{"formula": "orthorhombic Ni3Ga2GeSi3", "sg": "Pmmn, orthorhombic", "case": "(1 0 0) facet, ISPIN = 1", "xc": "DFT-r2SCAN", "WF [eV]": 4.87}
{"formula": "tetragonal ZrNi4Sb2", "sg": "P42/mnm, tetragonal", "case": "(3 1 0) facet, ISPIN = 1", "xc": "DFT (LDA)", "WF [eV]": 4.42}
{"formula": "orthorhombic ScNiAl", "sg": "Pnma, orthorhombic", "case": "(0 0 1) facet, ISPIN = 1", "xc": "DFT-r2SCAN", "WF [eV]": 3.57}
{"formula": "tetragonal Sc4MgAs4Te", "sg": "P4/nmm, tetragonal", "case": "(0 0 1) facet", "xc": "r²SCAN+rVV10", "WF [eV]": 4.74}
{"formula": "trigonal LiMnSe2", "sg": "P-3m1, trigonal", "case": "(20-21) facet", "xc": "DFT-r2SCAN", "WF [eV]": 5.18}
{"formula": "cubic KCuGe", "sg": "P213, cubic", "case": "(2 1 0) facet", "xc": "DFT-r2SCAN", "WF [eV]": 2.30}
{"formula": "monoclinic AcRhSi3", "sg": "C2/m, monoclinic", "case": "(0 0 1) facet", "xc": "DFT-r2SCAN", "WF [eV]": 2.67}
{"formula": "Ac3Cu4Si4", "sg": "Immm", "case": "(112) surface", "xc": "DFT-r2SCAN", "WF [eV]": 3.27}
{"formula": "NiRh2Bi6", "sg": "Pnnm", "case": "(103) surface, no spin", "xc": "DFT-r2SCAN", "WF [eV]": 4.42}
{"formula": "Pd5Cu2Ge", "sg": "Pbam", "case": "(100) surface", "xc": "DFT-r2SCAN", "WF [eV]": 4.60}
{"formula": "tetragonal Mg3Rh2Cu2CdSb4", "sg": "P-4m2, tetragonal", "case": "(1 1 0) facet", "xc": "r²SCAN+rVV10", "WF [eV]": 4.11}
{"formula": "orthorhombic Y2Ir3Al9", "sg": "Cmcm, orthorhombic", "case": "(3 1 0) facet", "xc": "DFT-r2SCAN", "WF [eV]": 3.59}
{"formula": "monoclinic Ag3Au6Zn", "sg": "P21/m, monoclinic", "case": "(3 1 1) facet", "xc": "DFT-r2SCAN", "WF [eV]": 4.84}
{"formula": "tetragonal NiZnAs", "sg": "P4/nmm, tetragonal", "case": "(1 0 0) facet, ISPIN = 1", "xc": "DFT-r2SCAN", "WF [eV]": 4.73}
{"formula": "rhombohedral LaZrN2", "sg": "R-3m, rhombohedral", "case": "(10-17) facet", "xc": "DFT-r2SCAN", "WF [eV]": 2.04}
{"formula": "cubic LuPd7", "sg": "Fm-3m, cubic", "case": "(1 1 0) facet", "xc": "DFT-r2SCAN", "WF [eV]": 4.45}